the tetragonal CaRuCoAs<sub>2</sub> (100) surface in I-4m2, #119 (7.9 Å thick film) was studied in DFT (LDA), where its WF equals 4.5 eV.
The (110) surface of Co3In2O8 in C2/m (14.8 Å film) was studied in DFT-PBEsol, where its WF equals 5.3 eV.
the tetragonal Cs<sub>2</sub>MoOCl<sub>5</sub> (100) surface in I4mm, #107 (3.6 Å thick film) was studied in DFT (LDA), where its maximum local spin moment equals 0.788 μB.
Within DFT-r2SCAN, tetragonal Pt<sub>2</sub>Pd in I4/mmm, #139 is found to have a near-Fermi-level density of states (DOS, window half-width ≈ 0.2 eV) of 1.816 states/eV per atom and an average band velocity magnitude at E<sub>F</sub> of 3.436 10⁵ m/s.
A neutral vacant Hg site in orthorhombic BaHg<sub>2</sub> in Imma, #74 (24-atom supercell, Ba-rich conditions) was studied in r²SCAN+SOC (remark: doubtful: it includes the strain energy of another functional's geometry), where its defect formation enthalpy ΔH<sub>f</sub> equals 0.1 eV.
Within SevenNet-0 (machine-learned potential), the tetragonal BaMn<sub>2</sub>Bi<sub>2</sub> (101) surface in I4/mmm, #139 (12.9 Å thick film) (remark: not the ground state) is found to have a γ<sub>surf</sub> of 0.3 J/m².
Within MACE-MPA-0 (machine-learned potential), orthorhombic CsKPt<sub>2</sub>O<sub>4</sub> in Amm2, #38 (remark: doubtful: it relaxed to a cell whose proportions differ from the given one's by over 8%) is found to have an isotropic shear modulus μ (Hill approximation) of 12.08 GPa, a Hill Young's modulus E<sub>H</sub> of 32.51 GPa, a Hill-averaged Poisson ratio of 0.345, a polycrystalline longitudinal elastic wave velocity v<sub>l</sub> of 2.960 km/s, a v<sub>t</sub> (polycrystal) of 1.440 km/s and an elastic Debye temperature θ<sub>D</sub> of 171.1 K.
tetragonal CdZnTe<sub>2</sub> in P-4m2, #115 was studied in AM05, where its calculated largest E<sub>g</sub> near the Fermi energy equals 0.791 eV and its calculated E<sub>gap</sub> (HOMO-LUMO) equals 0.791 eV.
the rhombohedral ScAgTe<sub>2</sub> (11-20) surface in R3m, #160 (8.4 Å thick film) was studied in DFT (LDA) (remark: doubtful: it includes the strain energy of another functional's geometry), where its γ<sub>surf</sub> equals 0.5 J/m².
Within DFT-PBEsol, the monoclinic La<sub>5</sub>P<sub>4</sub>Sb (100) surface in C2/m, #12 (6.2 Å thick film) is found to have a WF of 3.1 eV.
Substitutional Cl on the Br site in a sheet of ZrS<sub>2</sub>Br<sub>2</sub> (doped with 25% chlorine) was studied in DFT-HSE06, where its calculated largest E<sub>g</sub> near the Fermi energy equals 2.521 eV and its calculated E<sub>gap</sub> (HOMO-LUMO) equals 2.521 eV.
Within TPSS, Na4InRh3Se8 in R-3m (remark: doubtful: it includes the strain energy of another functional's geometry) is found to have a heat of formation of -0.7 eV/atom.